Calculated properties

| Compound | System | Theory | Remark | Average Bader charge per cation in cation layer 7 from the P+ surface [e] | Average Bader charge per cation in cation layer 8 from the P+ surface [e] | Average Bader charge per cation in cation layer 9 from the P+ surface [e] | Average Bader charge per cation in cation layer 10 from the P+ surface [e] |
|---|---|---|---|---|---|---|---|
| a free-standing (111) film of 10 cation layers cut from polar orthorhombic (Pca21) HfO2 | polar axis c, with 1 × (OH⁻ added on the positive face and H⁺ added on the negative face) per 45 Å² cell | r2SCAN+rVV10 | not checked against measurements | 2.66 | 2.66 | 2.67 | 2.64 |